DFT results

formula	symmetry	system	theory	remark	result
ordered ZrW0.5Mo1.5	R-3m	W_Zr^{0} center, 24-atom cell, from the pure elements	PBEsol	-	E_f 1.69 eV
CoFCl	P2_1/m	2D slab, 2 layers	HSE06	-	valence band maximum below the vacuum level 8.06 eV
barium nickel oxide Ba2NiO4	Fmmm	-	PBEsol	-	lattice parameter along the a axis 5.548 Å; length of lattice vector b 5.554 Å; c-axis length 12.83 Å; density 6.677 g/cm^3; avg. NN distance r_NN 2.133 Å; average distance between Ba and its 9 nearest neighbours 2.723 Å
Lu2SnCl2	P-3m1	-	r2SCAN+D3(BJ)	-	mean atomic volume 26.7 Å^3/atom
MgCd2Se2Te	P3m1	Se_Te^{0} center, 24-atom cell, from the pure elements	r2SCAN+rVV10	doubtful: it includes the strain energy of another functional's geometry	E_f -0.46 eV
Si11C	P-4m2	Ge_Si center (site 4 of 6), 1 in 44	PBEsol	-	DOS within ~0.4 eV of E_F 0.078 states/eV per atom
Sr6RhGa2 intermetallic	P-62m	(10-10) facet, 7.6 Å film	r2SCAN	-	DOS within ~0.2 eV of E_F 0.865 states/eV per atom
scandium indium nitride Sc2InN3	Pmmn	(001) facet, 9.6 Å film	PBEsol	-	work function Φ 4.53 eV
yttrium platinum aluminum silicide Y2Pt3AlSi4	P-4m2	-	BLYP	-	DOS within ~0.4 eV of E_F 0.290 states/eV per atom
titanium molybdenum germanide TiMo5Ge2	P-4m2	v_Mo^{0} center (next to 2 Ti), 32-atom cell, from the pure elements	PET-OMat-S (machine-learned potential)	-	E_f 1.69 eV
ordered NbNiGe0.5Si0.5	P4mm	He_i^{0} center, 24-atom cell, from the pure elements	r2SCAN	-	E_f 4.06 eV
CdHg3S4	Pmn21	Zn substituting for Cd, 1 in 4	r2SCAN	-	ΔE_sub -0.28 eV